First-principles data

gas-phase abstraction from SiHCl3 by SiH3 to form SiHCl2 and SiH3Cl; r²SCAN-D4//ωB97X-D3(BJ) (remark: the same calculation in ωB97M-V missed its lab check on activation energies); enthalpy of the doublet transition state relative to the separated reactants at 298 K 64.5 kJ mol⁻¹